{"formula": "Ag2 Cd1", "sg": "Fd3̄m", "xc": "MACE-MPA-0 (machine-learned potential)", "volume [A^3/atom]": 20.4}